Simulation summary

gas-phase DEA reaction GeH(SiH3) + e⁻ → Ge(SiH3)⁻ + H; PBE0-D3(BJ)//ωB97X-D3(BJ) (remark: not checked against measurements); minimum energy thermochemically required for the reaction at 0 K 1.09 eV
gas-phase ion-pair formation e⁻ + SiMe3(OPh) → SiMe3⁺ + OPh⁻ + e⁻; PBE0-D3(BJ)//ωB97X-D3(BJ) (remark: not checked against measurements); minimum energy thermochemically required for the reaction at 0 K 8.17 eV
gas-phase dissociative ionization e⁻ + MoCp2(OH) → MoCp(OH) + Cp⁺ + 2 e⁻; ωB97M-V//ωB97X-D3(BJ) (remark: not checked against measurements); minimum energy thermochemically required for the reaction at 0 K 11.54 eV
the gas-phase dissociative ionization e⁻ + SI2 → SI + I⁺ + 2 e⁻; B2GP-PLYP-D3(BJ)//ωB97X-D3(BJ) (remark: not checked against measurements); minimum energy thermochemically required for the reaction at 0 K 11.82 eV
gas-phase dissociative ionization e⁻ + SiH2(OtBu) → SiH(OtBu) + H⁺ + 2 e⁻; ωB97M-V//ωB97X-D3(BJ) (remark: not checked against measurements); minimum energy thermochemically required for the reaction at 0 K 15.64 eV
the gas-phase dissociative ionization e⁻ + Ir(SiH3)(CO)3 → Ir(CO)3 + SiH3⁺ + 2 e⁻; r2SCAN-D4//ωB97X-D3(BJ) (remark: not checked against measurements); minimum energy thermochemically required for the reaction at 0 K 11.29 eV
the gas-phase dissociative ionization e⁻ + Ta(NtBu)F3 → TaF3 + NtBu⁺ (rearranged) + 2 e⁻; r2SCAN-D4//ωB97X-D3(BJ) (remark: not checked against measurements); minimum energy thermochemically required for the reaction at 0 K 11.83 eV
gas-phase dissociative ionization e⁻ + AlMe(NEt2) → Al(NEt2) + CH3⁺ + 2 e⁻; B2GP-PLYP-D3(BJ)//ωB97X-D3(BJ) (remark: not checked against measurements); minimum energy thermochemically required for the reaction at 0 K 11.43 eV
the gas-phase ion-pair formation e⁻ + Ni(OMe)2 → Ni(OMe)⁻ + OCH3⁺ (rearranged) + e⁻; r2SCAN-D4//ωB97X-D3(BJ) (remark: not checked against measurements; a ground state's spin is unsure); minimum energy thermochemically required for the reaction at 0 K 10.04 eV
electron-induced dipolar dissociation of gaseous SiHF2Cl into Cl⁻ and SiHF2⁺; PBE0-D3(BJ)//ωB97X-D3(BJ) (remark: not checked against measurements); minimum energy thermochemically required for the reaction at 0 K 9.88 eV
the gas-phase dissociative electron attachment e⁻ + MoCpH(CO) → MoCp(CO)⁻ + H; r2SCAN-D4//ωB97X-D3(BJ) (remark: not checked against measurements; a ground state's spin is unsure); minimum energy thermochemically required for the reaction at 0 K 1.78 eV
process SnF(g) + e⁻ → Sn(g) + F⁺(g) + 2e⁻; PBE0-D3(BJ)//ωB97X-D3(BJ) (remark: not checked against measurements; an atom's spin-orbit lowering may be too small); minimum energy thermochemically required for the reaction at 0 K 22.25 eV
Ga(NH2)2 + H⁻ channel of DEA to gaseous GaH(NH2)2; ωB97M-V//ωB97X-D3(BJ) (remark: not checked against measurements); minimum energy thermochemically required for the reaction at 0 K 2.79 eV
HfFCl2 + Cl⁻ channel of DEA to gaseous HfFCl3; PBE0-D3(BJ)//ωB97X-D3(BJ) (remark: not checked against measurements); minimum energy thermochemically required for the reaction at 0 K 1.67 eV
reaction Ir(CO)(PF3)(g) + e⁻ → Ir(CO)⁺(g) + PF3⁻(g) + e⁻; PBE0-D3(BJ)//ωB97X-D3(BJ) (remark: not checked against measurements); minimum energy thermochemically required for the reaction at 0 K 10.69 eV
the gas-phase ion-pair formation e⁻ + BF2I → BFI⁺ + F⁻ + e⁻; ωB97M-V//ωB97X-D3(BJ) (remark: not checked against measurements); minimum energy thermochemically required for the reaction at 0 K 11.15 eV
gas-phase ion-pair formation e⁻ + SeMe(NCO) → SeMe⁺ + NCO⁻ + e⁻; PBE0-D3(BJ)//ωB97X-D3(BJ) (remark: not checked against measurements); minimum energy thermochemically required for the reaction at 0 K 8.03 eV
gas-phase ion-pair formation e⁻ + PMe2(SMe) → PMe(SMe)⁺ + CH3⁻ + e⁻; B2GP-PLYP-D3(BJ)//ωB97X-D3(BJ) (remark: not checked against measurements); minimum energy thermochemically required for the reaction at 0 K 9.92 eV
gas-phase dissociative ionization e⁻ + Si(NsBu2) → Si⁺ + NsBu2 + 2 e⁻; r2SCAN-D4//ωB97X-D3(BJ) (remark: not checked against measurements); minimum energy thermochemically required for the reaction at 0 K 11.94 eV
the gas-phase dissociative electron attachment e⁻ + SiHMe → SiH⁻ + CH3; ωB97M-V//ωB97X-D3(BJ) (remark: not checked against measurements); minimum energy thermochemically required for the reaction at 0 K 2.07 eV
gas-phase dissociative ionization e⁻ + Ru(C6H6)(cod) → Ru(C6H6) + cod⁺ + 2 e⁻, cod: 1,5-cyclooctadiene; ωB97M-V//ωB97X-D3(BJ) (remark: not checked against measurements; the double hybrid and the other functionals disagree); minimum energy thermochemically required for the reaction at 0 K 12.02 eV
gas-phase dissociative electron attachment e⁻ + Si(iPr)F3 → Si(iPr)F2 + F⁻; ωB97M-V//ωB97X-D3(BJ) (remark: not checked against measurements); minimum energy thermochemically required for the reaction at 0 K 3.70 eV
gas-phase ion-pair formation e⁻ + AlMe(NMe2) → AlMe⁺ + NMe2⁻ + e⁻; r2SCAN-D4//ωB97X-D3(BJ) (remark: not checked against measurements); minimum energy thermochemically required for the reaction at 0 K 9.65 eV
gas-phase dissociative ionization e⁻ + GaMe(OSiH3) → Ga(OSiH3) + CH3⁺ + 2 e⁻; r2SCAN-D4//ωB97X-D3(BJ) (remark: not checked against measurements); minimum energy thermochemically required for the reaction at 0 K 10.95 eV